Calculated properties

Task: estimate the r2SCAN result for a pair made of Au on a lattice site and Al on a lattice site in Si (lowest formation energy configuration for each q).
Answer: lowest principal value of the elastic dipole tensor for q = -1, EF = E_VBM (positive = expansive) -4.7 eV, median eigenvalue of Pij for q = -1 and EF = Ev (positive = lattice expansion) 4.4 eV and largest principal value of the elastic dipole tensor in charge state -1 with the Fermi level at the VBM (positive for lattice expansion) 12.5 eV

Q: What does r2SCAN give for Mg on Si's site next to N on O's site in α-quartz SiO2 (P3221) (in its lowest form at each charge) (remark: the supercell may bias an open shell's anisotropy; not checked against measurements)?
A: The lowest principal value of the force dipole tensor at defect charge q = 0 (positive when it dilates the crystal) is -18.2 eV, the second-largest principal component of the elastic dipole tensor for charge state 0 (positive if the defect expands the lattice) is -0.1 eV and the largest eigenvalue of the defect force-dipole tensor at charge 0 (positive when the defect expands the lattice) is 14.2 eV.

Q: What does DD-r2SCAN give for a pair made of Y on the Hf site and P on the Si site in zircon-type HfSiO4 (lowest formation energy configuration for each q) (remark: not checked against measurements)?
A: The lowest principal value of the elastic dipole tensor for q = -2, EF = E_VBM (positive = expansive) is 18.1 eV, the median eigenvalue of Pij for q = -2 and EF = Ev (positive = lattice expansion) is 20.3 eV and the largest principal value of the elastic dipole tensor in charge state -2 with the Fermi level at the VBM (positive for lattice expansion) is 29.3 eV.

Task: estimate the HSE06 result for a pair made of C on the As site and Be on the B site in cubic BAs (lowest formation energy configuration for each q) (remark: not checked against measurements).
Answer: lowest principal value of the elastic dipole tensor for q = -1, EF = E_VBM (positive = expansive) -10.3 eV, median eigenvalue of Pij for q = -1 and EF = Ev (positive = lattice expansion) -9.1 eV and largest principal value of the elastic dipole tensor in charge state -1 with the Fermi level at the VBM (positive for lattice expansion) -9.1 eV

Q: What does DD-r2SCAN give for Ge on Al's site next to S on N's site in wurtzite AlN (P63mc) (in its lowest form at each charge) (remark: not checked against measurements)?
A: The lowest principal value of the force dipole tensor at defect charge q = 0 (positive when it dilates the crystal) is 21.6 eV, the second-largest principal component of the elastic dipole tensor for charge state 0 (positive if the defect expands the lattice) is 21.9 eV and the largest eigenvalue of the defect force-dipole tensor at charge 0 (positive when the defect expands the lattice) is 27.0 eV.

Q: What does DD-r2SCAN give for a pair made of Si on the Al site and Hf on the Al site in θ-Al2O3 (lowest formation energy configuration for each q) (remark: not checked against measurements)?
A: The lowest principal value of the elastic dipole tensor for q = -2, EF = E_VBM (positive = expansive) is 14.4 eV, the median eigenvalue of Pij for q = -2 and EF = Ev (positive = lattice expansion) is 17.7 eV and the largest principal value of the elastic dipole tensor in charge state -2 with the Fermi level at the VBM (positive for lattice expansion) is 33.8 eV.

Q: What does DD-r2SCAN give for the C–vacancy pair in Ge (lowest formation energy configuration for each q) (remark: the spin is unsure)?
A: The lowest principal value of the elastic dipole tensor for q = -1, EF = E_VBM (positive = expansive) is -18.8 eV, the median eigenvalue of Pij for q = -1 and EF = Ev (positive = lattice expansion) is -18.8 eV and the largest principal value of the elastic dipole tensor in charge state -1 with the Fermi level at the VBM (positive for lattice expansion) is -4.7 eV.

Task: estimate the PBEsol result for a pair made of a vacancy on the O sublattice and F on the O site in ZrSiO4 (I41/amd) (in the lowest-lying minimum on its diffusion path) (remark: a rival form or path lies close; not checked against measurements).
Answer: lowest principal value of the elastic dipole tensor for q = +1, EF = E_VBM (positive = expansive) -8.0 eV, median eigenvalue of Pij for q = +1 and EF = Ev (positive = lattice expansion) -3.6 eV and largest principal value of the elastic dipole tensor in charge state +1 with the Fermi level at the VBM (positive for lattice expansion) -0.8 eV

Task: estimate the HSE06 result for a pair made of Y on the Zr site and Ta on the Hf site in ordered Hf0.5Zr0.5O2 (Pc) (chemically ordered alloy, most stable configuration at every charge state) (remark: the supercell may bias an open shell's anisotropy; not checked against measurements).
Answer: lowest principal value of the elastic dipole tensor for q = -1, EF = E_VBM (positive = expansive) 2.5 eV, median eigenvalue of Pij for q = -1 and EF = Ev (positive = lattice expansion) 8.5 eV and largest principal value of the elastic dipole tensor in charge state -1 with the Fermi level at the VBM (positive for lattice expansion) 10.4 eV

Q: What does PBEsol give for Cr on Ta's site next to a vacancy of Ta in Ta (Im-3m) (in the lowest form on its migration path) (remark: this method missed its lab check)?
A: The lowest principal elastic dipole moment (positive sign: defect expands the lattice) is -18.5 eV, the intermediate eigenvalue of the elastic dipole tensor (positive for lattice expansion) is -18.4 eV and the largest eigenvalue of the defect force-dipole tensor (positive when the defect expands the lattice) is -18.4 eV.

Task: estimate the r2SCAN result for C on As's site next to Te on As's site in zinc-blende AlAs (F-43m) (in its lowest form at each charge) (remark: not checked against measurements).
Answer: lowest principal value of the force dipole tensor at defect charge q = 0 (positive when it dilates the crystal) -9.0 eV, second-largest principal component of the elastic dipole tensor for charge state 0 (positive if the defect expands the lattice) -8.9 eV and largest eigenvalue of the defect force-dipole tensor at charge 0 (positive when the defect expands the lattice) -7.6 eV

Task: estimate the DD-r2SCAN result for a pair made of a vacancy on the O sublattice and Hf on the La site in hexagonal La2O3 (lowest formation energy configuration for each q) (remark: the supercell may bias an open shell's anisotropy; not checked against measurements).
Answer: lowest principal value of the elastic dipole tensor for q = +2, EF = E_VBM (positive = expansive) -13.8 eV, median eigenvalue of Pij for q = +2 and EF = Ev (positive = lattice expansion) -13.7 eV and largest principal value of the elastic dipole tensor in charge state +2 with the Fermi level at the VBM (positive for lattice expansion) -1.9 eV

Q: What does HSE06 give for a pair made of Y on the Ge site and F on the O site in hexagonal GeO2 (lowest formation energy configuration for each q) (remark: not checked against measurements)?
A: The lowest principal value of the force dipole tensor at defect charge q = 0 (positive when it dilates the crystal) is 2.1 eV, the second-largest principal component of the elastic dipole tensor for charge state 0 (positive if the defect expands the lattice) is 5.9 eV and the largest eigenvalue of the defect force-dipole tensor at charge 0 (positive when the defect expands the lattice) is 8.7 eV.

Q: What does HSE06 give for a pair made of Ga on the Mg site and B on the Mg site in MgO (lowest formation energy configuration for each q) (remark: not checked against measurements)?
A: The lowest principal value of the force dipole tensor at defect charge q = 0 (positive when it dilates the crystal) is 3.5 eV, the second-largest principal component of the elastic dipole tensor for charge state 0 (positive if the defect expands the lattice) is 18.1 eV and the largest eigenvalue of the defect force-dipole tensor at charge 0 (positive when the defect expands the lattice) is 22.4 eV.

Task: estimate the HSE06 result for Ti on the Al site in rhombohedral perovskite AlLaO3 (lowest formation energy configuration for each q) (remark: rough, as the host's stress is far from linear; not checked against measurements).
Answer: lowest principal value of the elastic dipole tensor for q = +1, EF = E_VBM (positive = expansive) 6.3 eV, median eigenvalue of Pij for q = +1 and EF = Ev (positive = lattice expansion) 6.9 eV and largest principal value of the elastic dipole tensor in charge state +1 with the Fermi level at the VBM (positive for lattice expansion) 6.9 eV

Task: estimate the HSE06 result for a pair made of N on the O site and C on the O site in polar orthorhombic HfO2 (Pca21) (lowest formation energy configuration for each q) (remark: not checked against measurements).
Answer: lowest principal value of the elastic dipole tensor for q = +3, EF = E_VBM (positive = expansive) 2.9 eV, median eigenvalue of Pij for q = +3 and EF = Ev (positive = lattice expansion) 12.5 eV and largest principal value of the elastic dipole tensor in charge state +3 with the Fermi level at the VBM (positive for lattice expansion) 15.1 eV

Q: What does HSEsol give for Ta on Zr's site next to Y on Zr's site in monoclinic ZrO2 (P21/c) (in its lowest form at each charge) (remark: not checked against measurements)?
A: The lowest principal value of the force dipole tensor at defect charge q = 0 (positive when it dilates the crystal) is 0.3 eV, the second-largest principal component of the elastic dipole tensor for charge state 0 (positive if the defect expands the lattice) is 2.4 eV and the largest eigenvalue of the defect force-dipole tensor at charge 0 (positive when the defect expands the lattice) is 5.3 eV.

Q: What does HSE06 give for a pair made of a vacancy on the O sublattice and Zr on the Y site in cubic Y2O3 (Ia-3) (lowest formation energy configuration for each q) (remark: the spin is unsure; not checked against measurements)?
A: The lowest principal value of the elastic dipole tensor for q = -1, EF = E_VBM (positive = expansive) is -2.7 eV, the median eigenvalue of Pij for q = -1 and EF = Ev (positive = lattice expansion) is 1.1 eV and the largest principal value of the elastic dipole tensor in charge state -1 with the Fermi level at the VBM (positive for lattice expansion) is 3.1 eV.

Task: estimate the r2SCAN result for a pair made of Sc on the Si site and O on the C site in 4H-SiC (lowest formation energy configuration for each q) (remark: not checked against measurements).
Answer: lowest principal value of the force dipole tensor at defect charge q = 0 (positive when it dilates the crystal) 7.6 eV, second-largest principal component of the elastic dipole tensor for charge state 0 (positive if the defect expands the lattice) 10.2 eV and largest eigenvalue of the defect force-dipole tensor at charge 0 (positive when the defect expands the lattice) 24.2 eV

Q: What does DD-r2SCAN give for a pair made of a vacancy on the O sublattice and a N-on-O antisite in Si2N2O (Cmc21) (lowest formation energy configuration for each q) (remark: not checked against measurements)?
A: The lowest principal value of the elastic dipole tensor for q = -1, EF = E_VBM (positive = expansive) is -8.8 eV, the median eigenvalue of Pij for q = -1 and EF = Ev (positive = lattice expansion) is -5.3 eV and the largest principal value of the elastic dipole tensor in charge state -1 with the Fermi level at the VBM (positive for lattice expansion) is -0.6 eV.

Task: estimate the r2SCAN result for the Mg–vacancy pair in C (Fd-3m) (lowest formation energy configuration for each q) (remark: the spin is unsure).
Answer: lowest principal value of the force dipole tensor at defect charge q = 0 (positive when it dilates the crystal) 9.7 eV, second-largest principal component of the elastic dipole tensor for charge state 0 (positive if the defect expands the lattice) 21.1 eV and largest eigenvalue of the defect force-dipole tensor at charge 0 (positive when the defect expands the lattice) 21.1 eV

Q: What does HSE06 give for Ag on Zn's site next to interstitial H in zinc-blende ZnS (F-43m) (in its lowest form at each charge) (remark: not checked against measurements)?
A: The lowest principal value of the force dipole tensor at defect charge q = 0 (positive when it dilates the crystal) is 6.9 eV, the second-largest principal component of the elastic dipole tensor for charge state 0 (positive if the defect expands the lattice) is 7.8 eV and the largest eigenvalue of the defect force-dipole tensor at charge 0 (positive when the defect expands the lattice) is 7.8 eV.

Task: estimate the HSE06 result for a pair made of Mg on the Ga site and Li on the Ga site in GaN (lowest formation energy configuration for each q) (remark: the pair may not be bound; not checked against measurements).
Answer: lowest principal value of the elastic dipole tensor for q = -2, EF = E_VBM (positive = expansive) 5.5 eV, median eigenvalue of Pij for q = -2 and EF = Ev (positive = lattice expansion) 7.4 eV and largest principal value of the elastic dipole tensor in charge state -2 with the Fermi level at the VBM (positive for lattice expansion) 8.1 eV

Q: What does r2SCAN give for a vacancy of Ga next to interstitial H in zinc-blende GaAs (F-43m) (in its lowest form at each charge) (remark: the spin is unsure)?
A: The lowest principal value of the force dipole tensor at defect charge q = 0 (positive when it dilates the crystal) is -4.4 eV, the second-largest principal component of the elastic dipole tensor for charge state 0 (positive if the defect expands the lattice) is -4.4 eV and the largest eigenvalue of the defect force-dipole tensor at charge 0 (positive when the defect expands the lattice) is 0.4 eV.

Task: estimate the DD-r2SCAN result for a pair made of a vacancy on the Te sublattice and As on the Te site in CdTe (lowest formation energy configuration for each q) (remark: not checked against measurements).
Answer: lowest principal value of the elastic dipole tensor for q = +1, EF = E_VBM (positive = expansive) 4.1 eV, median eigenvalue of Pij for q = +1 and EF = Ev (positive = lattice expansion) 4.2 eV and largest principal value of the elastic dipole tensor in charge state +1 with the Fermi level at the VBM (positive for lattice expansion) 4.5 eV

Task: estimate the r2SCAN result for a pair made of N on the O site and Mg on the Sc site in bixbyite Sc2O3 (lowest formation energy configuration for each q) (remark: the supercell may bias an open shell's anisotropy; not checked against measurements).
Answer: lowest principal value of the elastic dipole tensor for q = +1, EF = E_VBM (positive = expansive) -5.1 eV, median eigenvalue of Pij for q = +1 and EF = Ev (positive = lattice expansion) 4.0 eV and largest principal value of the elastic dipole tensor in charge state +1 with the Fermi level at the VBM (positive for lattice expansion) 5.8 eV